Calculated properties

| formula | symmetry | functional | result |
|---|---|---|---|
| Na5CuO2Te | P4/mmm | hybrid DFT (HSE06) | lattice parameter a 4.708 Å; cell parameter along the c axis 8.432 Å; density 3.004 g/cm³; average nearest-neighbour interatomic distance 2.275 Å; d_min(Na–first shell) 2.369 Å; longest Na–neighbour distance in the first coordination sphere 2.418 Å |
| BiSb3P4Se4 | P1 | rVV10 | mean atomic volume 29.0 Å³ per atom |